tetragonal MnFeCo3Ni3 [P4mm, tetragonal] / PBEsol / N(E) within ~0.2 eV of EF: 1.224 states/eV per atom / electron spin polarization in an energy window around EF: -2.05 % / largest local magnetic moment (spin contribution): 2.644 μ_B
PbTe [Pm-3m] / PBEsol / N(E) within ~0.2 eV of EF: 0.633 states/eV per atom / mean carrier speed at the Fermi energy: 6.735 10⁵ m/s
AlB2-type TiB2 [P6/mmm], +1.2% uniaxial strain along [11-20] / PBEsol / N(E) within ~0.2 eV of EF: 0.131 states/eV per atom / E_strain: 2.108 meV atom⁻¹ / uniaxial stress (+ tensile, − compressive): 7.602 GPa
orthorhombic VRhCoPd [Pmmm, orthorhombic] / PBEsol (remark: doubtful) / N(E) within ~0.2 eV of EF: 0.683 states/eV per atom / mean carrier speed at the Fermi energy: 2.919 10⁵ m/s / electron spin polarization in an energy window around EF: -55.26 % / largest local magnetic moment (spin contribution): 1.085 μ_B / magnetocrystalline anisotropy per atom (positive favours an easy axis over an easy plane): 0.023 meV atom⁻¹ / magnetocrystalline anisotropy energy per unit volume (positive values favor an easy axis): 0.286 MJ/m³
orthorhombic Ga3As2Sb [Immm, orthorhombic] / r²SCAN / N(E) within ~0.2 eV of EF: 0.466 states/eV per atom
SrMgPd2Cd [I-4m2] / LDA (VWN) / N(E) within ~0.2 eV of EF: 0.381 states/eV per atom
orthorhombic NiCuAl [Imma, orthorhombic], at 3 GPa / HSEsol (remark: doubtful: the k-mesh, or the interpolation on it, may be too coarse) / N(E) within ~0.2 eV of EF: 0.372 states/eV per atom
tetragonal SrPtCuGa2 [P4/nmm, tetragonal], ε_biax = +0.5% in the (001) plane / r²SCAN (remark: doubtful) / N(E) within ~0.2 eV of EF: 0.464 states/eV per atom